Calculated properties

formula, space group, case, theory, remark, result
FeBi2PbO6, R3, R3 order with 42% unlike pairs, PET-OMat-S (machine-learned potential), -, energy relative to the R3 ordering with 100% unlike pairs -1.169 meV atom⁻¹
BiFeO₃, #99, "[110] axis strained by +2.4%, remaining dimensions unchanged", B3PW91, "doubtful: the step to a band edge, which was taken from another method's bands, may not hold here", calculated band gap Eg 3.37 eV